DFT results

* Ba2PbSn3O9 (space group P4/mmm, tetragonal), under an applied pressure of 10 GPa: PBE (remark: doubtful) m_h* (harmonic average over directions) 1.436 m₀
* BaVS3 (space group P6_3/mmc, hexagonal), under +4.5% shear between [0001] and [1-100]: PBEsol average nearest-neighbor distance 2.536 Å, shortest center-to-vertex distance in the S coordination polyhedron 2.353 Å, maximum first-shell bond length around sulfur 2.359 Å
* CaSrHf2O6 (space group P4/mmm), at 3 GPa: BLYP (remark: doubtful) m_h* (harmonic average over directions) 1.257 m₀
* TiNbC2 (space group P-6m2, hexagonal): AM05 electronic density of states near the Fermi level (within about 0.2 eV) 0.684 states/eV per atom, mean Fermi velocity ⟨v_F⟩ 2.800 10⁵ m/s